amorphous InGaZnO_x (In/Ga/Zn molar ratio 1/1/2), O atom (bonded to 2 In and 2 Zn; 2.97 Å from the defect) at interstitial H (charge -1; as H on metal; nearest metals Zn at 1.7 Å, Ga at 1.7 Å, Zn at 2.9 Å, Zn at 3.0 Å and In at 3.3 Å); HSE06 on r²SCAN geometries (remark: such values missed their lab check; a learned potential made the glass; usually not the lowest form at this charge; includes a lasting rearrangement of the glass); quadrupole coupling C_Q of ¹⁷O: -1.51 MHz
wurtzite AlN with Ca on 16.7% of the cation sites and Si on 16.7% of the cation sites, (0001) film at +1% biaxial strain, one quasi-random Al32Ca8Si8N48 cell, single domain; PBEsol (remark: not checked against measurements); piezoelectric constant e33: 1.40 C/m²; piezoelectric constant e31: -0.52 C/m²; piezoelectric constant e15: -0.31 C/m²; piezoelectric constant e31,f of a clamped film: -1.06 C/m²
CF₄ on the clean, siloxane-closed (0001) surface of α-quartz SiO₂, non-dissociative adsorption, θ = 0.70 nm⁻²; ωB97M-V//r²SCAN+rVV10 (remark: not checked against measurements); adsorption energy (negative if bound): -0.21 eV
cubic scandium trialuminide in Pm3̄m, cubic, Ta(Al), rich conditions defined by equilibrium with the elemental solids or by vacancy formation energies falling to zero, other intermetallic or compound phases disregarded; PBEsol on r²SCAN geometries (remark: not checked against measurements); solution energy (Al-rich, Ta from bulk Ta): 1.28 eV; solution energy (Sc-rich, Ta from bulk Ta): 0.65 eV
amorphous InGaZnO4 (cooled at 270 K/ps), O atom (bonded to 1 In, 1 Ga and 2 Zn; to 1 In, 1 Ga and 1 Zn without the defect; 2.92 Å from the defect) at an O vacancy (charge 0; the missing O was bonded to 1 In, 1 Ga and 2 Zn; nearest metals Ga at 1.5 Å, Zn at 1.8 Å, In at 2.3 Å, Zn at 2.6 Å and Ga at 3.4 Å); r2SCAN (remark: not checked against measurements; a learned potential made the glass; the structure isn't a minimum in HSE06; includes a lasting rearrangement of the glass; with the core hole its sign may differ); initial-state O 1s binding-energy shift (relative to its element's mean in the defect-free film): -0.16 eV; initial-state O 1s binding-energy shift (relative to the same atom without the defect): 0.41 eV
interstitial Al in Si-rich a-SiN:H (13 at.% H), charge state +3, E_F at midgap, averaged over the lowest-energy site of each cell; DD-PBE0 on r²SCAN geometries (remark: not checked against measurements; the glass is a bond-switching model); solution energy (against a free Al atom): 0.06 eV
COOH adspecies on the Si termination of Mo₅Si₃(110); rev-vdW-DF2; net Bader charge on the adsorbate: -0.58 e; work function change on adsorption (one adsorbate per 1.01 nm²): -0.40 eV; highest harmonic wavenumber of the adsorbate: 3477 cm-1
the gas-phase reaction GeMe3(iBu) → GeMe3 + iBu; CCSD(T)//PBE0-D3(BJ); bond dissociation enthalpy at 298 K: 329.8 kJ/mol
reaction Al(C2H5)3* → Al(C2H5)2* + C2H5* on Al-terminated RuAl(100) precovered with 1.9 tmm per nm², 1.07 nm² cell, tmm: trimethylenemethane; rev-vdW-DF2 (remark: the barrier may be too high, as the path starts above the reactants' lowest state); Al-C distance in the transition state (breaking bond): 2.56 Å; magnitude of the transition state's imaginary frequency (rigid slab): 15 cm-1; net Bader charge on the adsorbate in the transition state: -0.70 e; zero-point correction to the forward barrier: -0.03 eV
(101̄0) surface of β-Si₃N₄ with NH₂ and NH coverages of 4.5 and 4.5 nm⁻², Hf atom (in Cl3Hf; bonded to 3 Cl, and to 2 N of the surface) of the adsorbed product of the step N-H* + HfCl4 → N-HfCl3* + HCl, at a coverage of 0.76/nm²; HSE06 ΔSCF on r²SCAN+rVV10 geometries (remark: not checked against measurements; the product may have lower forms; less sure, as electrons probably drifted into a level that the hole pulls down; less sure for a transition metal in a compound); core-level Hf 4f7/2 binding-energy shift (relative to Hf bonded to 4 Cl in gaseous HfCl4): -3.10 eV
C on B's site in free-standing monolayer h-BN; HSE06 (remark: such values missed their lab check); transition level above valence band (+1/0): 3.02 eV; transition level relative to the vacuum level (+1/0): -3.54 eV; transition level above valence band (0/-1): 5.86 eV; transition level relative to the vacuum level (0/-1): -0.71 eV
Ga-substituted wurtzite Zn₀.₆₇Mg₀.₃₃O (cation-site fraction 12.5%) with compensating cation vacancies (cation-site fraction 6.25%), 0 GPa, Zn₂₃Mg₁₆Ga₆O₄₈ quasirandom supercell, single configuration; r2SCAN (remark: not checked against measurements); electromechanical coupling kt²: 18.1 %